C in place of As at the interface of In0.25Ga0.75As on GaAs(001) (1.56×10¹⁴ per cm²) was studied in hybrid DFT (HSE06), where its energy of segregation to the interface from within GaAs equals -0.09 eV, its energy of segregation to the interface from within In0.25Ga0.75As equals 0.02 eV and its partitioning energy (bulk In0.25Ga0.75As minus bulk GaAs) equals -0.11 eV. interfacial In_Si in the C49-TiSi2(021)/Si(110) contact (sheet concentration of 1.19×10¹⁴ atoms/cm²) was studied in DFT (r2SCAN) (remark: the contact is strongly strained; the reference site may not be converged; a lone dopant may differ; an idealized interface; this method failed its lab check), where its dopant segregation energy (interface minus Si bulk) equals -1.47 eV, its ΔE_seg from C49-TiSi2 equals -1.00 eV and its impurity energy difference between bulk C49-TiSi2 and bulk Si, E(C49-TiSi2) − E(Si) equals -0.46 eV. F interstitial at the NiGe/Ge interface with NiGe(010) ∥ Ge(001) (sheet concentration of 1.55×10¹⁴ atoms/cm²) was studied in hybrid DFT (HSE06) (remark: another sort of site lies lower; a lone dopant may differ; an idealized interface; the same calculation in r2SCAN failed its lab check), where its dopant segregation energy (interface minus Ge bulk) equals -0.92 eV, its energy of segregation to the interface from within NiGe equals -2.29 eV and its energy to move the dopant from the germanium interior to the NiGe interior equals 1.37 eV. Ti5Si3(10-11)/Si(001) contact with C dopant atoms on interfacial Si sites (sheet concentration of 0.56×10¹⁴ atoms/cm²) was studied in DFT (r2SCAN) (remark: another sort of site lies lower; the contact is strongly strained; an idealized interface; this method failed its lab check), where its dopant segregation energy (interface minus Si bulk) equals -0.81 eV and its energy of segregation to the interface from within Ti5Si3 equals -0.96 eV. aluminum replacing silicon at the interface between type-B NiSi2(111) and Si(111) (sheet concentration of 0.49×10¹⁴ atoms/cm²) was studied in DFT (r2SCAN) (remark: an idealized interface; this method failed its lab check), where its dopant segregation energy (interface minus Si bulk) equals -1.56 eV and its energy of segregation to the interface from within NiSi2 equals 0.44 eV. Within DFT (r2SCAN), the Si0.5Ge0.5/Ge(001) interface containing H interstitials (sheet concentration of 1.55×10¹⁴ atoms/cm²) (remark: the alloy is an ordered stand-in) is found to have a dopant segregation energy (interface minus Ge bulk) of -0.14 eV, an energy of segregation to the interface from within Si0.5Ge0.5 of 0.04 eV and an energy to move the dopant from the germanium interior to the Si0.5Ge0.5 interior of -0.18 eV. S in place of Ge or Si at the interface of Ti5Si3(0001) on Si0.5Ge0.5(111) (1.88×10¹⁴ per cm²) was studied in DFT (r2SCAN) (remark: another sort of site lies lower; the contact is strongly strained; a lone dopant may differ; an idealized interface; this method failed its lab check), where its energy of segregation to the interface from within Si0.5Ge0.5 equals -3.49 eV, its energy of segregation to the interface from within Ti5Si3 equals -1.55 eV and its partitioning energy (bulk Ti5Si3 minus bulk Si0.5Ge0.5) equals -1.93 eV. P in place of As at the interface of Pd(001) on GaAs(001) (1.56×10¹⁴ per cm²) was studied in DFT (r2SCAN) (remark: an idealized interface; this method failed its lab check on Si and Ge), where its energy of segregation to the interface from within GaAs equals -0.03 eV and its n-SBH shift relative to the undoped interface equals 0.00 eV.